Computed values

Task: estimate the PBEsol+DMFT result for HgCr2O4 (I41/amd) (-1% biaxial strain in the (100) plane).
Answer: calculated E_gap 1.8 eV

Task: estimate the WC result for Ni2VSi (P21/m, #11).
Answer: calculated E_gap 0.0 eV

Task: estimate the r2SCAN result for Al3CoRh2Hf3 (P-62m, #189).
Answer: volume per atom 16 Å^3/atom

Task: estimate the AM05 result for Ca2Ir4GaSi3 (P-4m2).
Answer: formation energy from the elements -0.8 eV/atom